First-principles data

| formula | symmetry | system | theory | remark | result | measured |
|---|---|---|---|---|---|---|
| PtAl$_{2}$ | P4/mmm | - | PBE | - | N(E) within ~0.2 eV of E$_{F}$ 0.415 states/eV per atom; mean magnitude of the group velocity on the Fermi surface 8.099 10⁵ m/s | - |
| ordered Ge$_{0.5}$Si$_{2.5}$N$_{4}$ | R$\bar{3}$m | -1% isotropic strain within the (0001) plane | GFN1-xTB (tight binding) | - | ΔE vs. the undeformed cell 3.136 meV per atom; mean in-plane normal stress in the tension-positive convention -5.588 GPa | - |
| TiLaO$_{2}$Te | P4/mmm | - | SevenNet-0 (machine-learned potential) | - | ΔE$_{f}$ -1.87 eV atom⁻¹ | - |
| Mg6SnZnSe8 | C2/m | -1% biaxial strain in the (001) plane | PBE | doubtful: the gap is so narrow that the bands may be inverted | hole eff. mass (directional harmonic avg.) 0.589 m0 | - |
| PbCs$_{2}$Se$_{3}$ | C2/m | 3 GPa | PBEsol | doubtful: the gap is so narrow that the bands may be inverted | average electron effective mass 0.49 m0 | - |
| ordered GaAs$_{0.5}$Sb$_{0.5}$ | P$\bar{4}$m2 | 2 GPa | RPBE | - | calculated lowest direct band-gap energy E$_{dir}$ 0.302 eV | GaAs0.5Sb0.5 (alloy, F-43m) at ambient pressure: band gap = 0.81 eV |
| ordered Ti$_{0.5}$Zr$_{0.5}$S$_{2}$ | P3m1 | uniaxial strain ε = -0.75% along [11$\bar{2}$0] | HSE06 | - | calculated electronic band gap 0.98 eV | - |
| MgCaNH | I4$_{1}$md | +1.5% isotropic strain within the (100) plane | PBE | - | ΔE vs. the undeformed cell 2.626 meV per atom; mean in-plane normal stress in the tension-positive convention 2.004 GPa | - |
| ordered Hf$_{0.25}$Zr$_{0.75}$O$_{2}$ | P$\bar{4}$m2 | +1.6% isotropic strain within the (110) plane | PBEsol | - | lattice constant a 3.597 angstrom; c 10.50 angstrom; ρ 7.092 g/cc; mean nearest-neighbor separation 2.071 angstrom; minimum first-shell distance around Zr 2.072 angstrom; maximum first-shell bond length around zirconium 2.073 angstrom | - |
| Mg$_{2}$GeO$_{4}$ (magnesium orthogermanate) | Fd$\bar{3}$m | - | LDA | - | calculated lowest direct band-gap energy E$_{dir}$ 3.166 eV | Mg2GeO4 (spinel, Fd-3m): optical gap = 5.1 eV (film, spectroscopic ellipsometry) |
| GaIn$_{3}$Te$_{2}$Se$_{2}$ | C2 | under biaxial strain of +2.25% in the (010) plane, other dimensions fixed | PBEsol | - | ΔE vs. the undeformed cell 5.725 meV per atom; mean in-plane normal stress in the tension-positive convention 1.428 GPa | - |
| α-germanium telluride | - | - | PBEsol | - | wavenumber of the lowest-lying optical phonon at the Brillouin zone centre (negative if imaginary) 77.67 1/cm | - |
| ordered CdS$_{0.75}$Se$_{0.25}$ | C2/m | -1.5% isotropic strain within the (001) plane | PBEsol+D3(BJ) | - | N(E) within ~0.2 eV of E$_{F}$ 0.082 states/eV per atom | - |
| ReMoV$_{2}$S$_{8}$ | - | freestanding sheet, uniaxial strain of +3% in the sheet plane, transverse to the shortest primitive vector | PBE | - | in-plane transverse strain -0.629 % | - |
| InCuAgNi$_{3}$ | P$\bar{6}$m2 | - | LDA | doubtful: it includes the strain energy of another functional's geometry | ΔE$_{f}$ 0.19 eV atom⁻¹ | - |
| Ga$_{2}$InScO$_{6}$ | R3 | +0.75% isotropic strain within the (0001) plane | r2SCAN | - | average electron effective mass 0.30 m0 | - |